First-principles data

Compound & System & Functional & Remark & Result \\
\hline
interstitial oxygen at the coincidence boundary between RuAl(110) and the Ta-terminated (0001) surface of WC-type TaN & most stable site, one solute atom per 1.51 nm², matched at 6:10 surface cells, rotated by 24.7°, TaN strained by 1.6% and -0.5% & DFT (r2SCAN) & an idealized interface, with no sites tried inside the TaN & shortest O-Al distance from the solute 1.98 Å; shortest O-Ta distance from the solute 2.08 Å; shortest O-Ru distance from the solute 2.27 Å; shortest O-N distance from the solute 2.63 Å; Bader charge of the O solute -1.47 e; Voronoi volume of the O solute 9.9 Å³ \\
(101)[010] symmetric tilt GB of θ-CuAl$_2$ with an interstitial O solute & most stable site, one solute atom per 0.92 nm² & DFT (r2SCAN) & a lower structure of the clean boundary exists & shortest O-Al distance from the solute 1.84 Å; Bader charge of the O solute -1.88 e; Voronoi volume of the O solute 11.0 Å³ \\
O at the coincidence interface of Mo(110) with Al-terminated α-Al2O3(0001) & most stable site, one solute atom per 0.77 nm², matched at 11:4 surface cells, rotated by 7.1°, Al2O3 strained by 2.4% and -3.9% & DFT (r2SCAN) & an idealized interface, with no sites tried inside the Al2O3 & shortest O-Al distance from the solute 1.81 Å; shortest O-Mo distance from the solute 2.04 Å; Bader charge of the O solute -1.39 e; Voronoi volume of the O solute 13.3 Å³ \\
interstitial oxygen at the coincidence boundary between Al$_3$Sc(111) and the N-terminated (0001) surface of WC-type TaN & most stable site, one solute atom per 0.87 nm², matched at 1:4 surface cells, rotated by 0°, TaN strained by -1.6% and -1.6% & DFT (r2SCAN) & an idealized interface, with no sites tried inside the TaN & shortest O-Al distance from the solute 1.80 Å; shortest O-Sc distance from the solute 2.07 Å; Voronoi volume of the O solute 10.1 Å³ \\